DFT results

1. monoclinic S4 Se6 Sn3 Ti2 (space group Cm), nanosheet, 2 layers: rev-vdW-DF2 (remark: doubtful) ionization potential (IP) 6.00 eV
2. Zn4S3Te (space group R3m), (11-20) surface, 9.8 Å film: HSE06 calculated electronic band gap 2.50 eV
3. monoclinic Cl3 I1 Nb1 (space group C2/m), Te_Cl (2-fold site), 1 in 18: rVV10 M_tot per cell 1 μ_B, largest atomic spin magnetic moment 0.355 μ_B
4. trigonal In6 S2 Se3 Te1 (space group P3m1): rVV10 enthalpy of formation -0.48 eV per atom
5. orthorhombic Co1 Fe2 Ni3 (space group Cmmm): PBEsol magnetization M 1.48 μ_B/atom
6. wolframite InTaO4 (space group P2/c), Ca substituting for In, 1 in 4: r2SCAN+D3(BJ)-ATM substitution energy E_sub -0.90 eV
7. monoclinic Ag7 In3(1 0 0) surface (space group C2/m), 21.9 Å film: r2SCAN+D3(BJ)-ATM DOS near EF (about ±0.2 eV) 0.291 states/eV per atom
8. FePO4 (space group P-1), neutral Li interstitial, 36-atom cell: HLE16 (remark: doubtful) M_tot per cell 0.139 μ_B, largest atomic spin magnetic moment 4.016 μ_B